First-principles data

formula; space group; system; method; largest displacement magnitude among host-lattice atoms [Å]
L12 Ag₃In; -; neutral O interstitial, 32-atom supercell; GGA-PBE; 0.249
IrPd₂NiGe₂; No. 11; neutral Ir on the Pd site (7-fold site), 24-atom supercell; GGA-PBE; 0.091
HfWO₅; No. 6; neutral H interstitial, biaxially strained by -1% in the (001) plane (ordered-cell indices), supercell of 28 atoms; GGA-PBEsol; 0.296
AlBNSb; P3m1; neutral B vacancy, 36-atom cell; r²SCAN; 0.258
TiSiC₂; No. 160; neutral Cu interstitial, biaxially strained by -1% in the (0001) plane (ordered-cell indices), supercell of 64 atoms; GGA-PBEsol; 0.148
HfZr₃O₈; No. 121; neutral vacant O site (next to 1 Hf and 1 Zr), 24-atom supercell; GGA-PBE; 0.240
Ge₃Si; No. 2; neutral Ge self-interstitial, 32-atom supercell; DFT-LDA; 0.187
GeSiN2O; Cm; neutral Ge interstitial, 30-atom cell; GGA-PBEsol; 0.881
MgAg; No. 166; neutral O interstitial, 32-atom supercell; DFT-LDA; 0.179
wurtzite GaN; P63mc; neutral Ga interstitial, under +1% of biaxial strain in the (0001) plane, 36-atom cell; GGA-PBEsol; 0.816
RbH; I4/mmm; neutral H interstitial, under -2% of biaxial strain in the (001) plane, 32-atom cell; GGA-PBEsol; 0.444
Al₂NP; No. 160; neutral P self-interstitial, 28-atom supercell; GGA-PBE; 1.100
Sc₃AlN₄; No. 139; neutral N self-interstitial, 32-atom supercell; GGA-PBE; 0.606
LaAu; No. 63; neutral H interstitial, biaxial ε_∥ = -0.5% on (001), 24 atoms/cell; GGA-PBEsol; 0.219
bct C; I4/mmm; neutral C interstitial, 32-atom cell; DFT-LDA; 0.628
TaVC₂; No. 123; neutral N interstitial, 32-atom supercell; r²SCAN; 0.375
rock-salt SnTe; Fm-3m; neutral Cu interstitial, 32-atom cell; GGA-PBE; 0.202
trigonal Se; P3221; neutral F interstitial, 27-atom cell; PBE+D3(BJ); 0.371
Y₆InAlN₈; No. 12; neutral Li interstitial, 32-atom supercell; GGA-PBEsol; 0.226
hexagonal close-packed Y; -; neutral Y self-interstitial, 36-atom supercell; r²SCAN; 0.408
Nb₂WCN₂; No. 156; neutral O interstitial, 24-atom supercell; GGA-PBEsol; 0.680
ZrTi2N3; I4/mmm; neutral H interstitial, 30-atom cell; GGA-PBEsol; 0.148
LiSbSe₂; No. 11; neutral Sb self-interstitial, 32-atom supercell; GGA-PBE; 3.461
ZrTiSi₄; No. 13; neutral O interstitial, 36-atom supercell; GGA-PBEsol; 0.418
Sn₃SeTe₂; No. 164; neutral Te self-interstitial, 24-atom supercell; GGA-PBEsol; 0.811
CaGa₂P₂; No. 194; neutral Ca self-interstitial, 30-atom supercell; GGA-PBE; 0.323
In2GaAlO6; Cm; neutral O vacancy (site 1 of 6), 30-atom cell; GGA-PBEsol; 0.225
Si2N2O; Cmc21; neutral Cu interstitial, 30-atom cell; GGA-PBEsol; 0.168
Na3As; P63/mmc; neutral H interstitial, 24-atom cell; GGA-PBEsol; 0.680
YAl₂; No. 227; neutral O interstitial, 48-atom supercell; r²SCAN; 0.181
ε-InSe; -; neutral O interstitial, 32-atom supercell; PBE+D3(BJ); 0.467
InAlAsP; P3m1; neutral P interstitial, 36-atom cell; r²SCAN; 1.353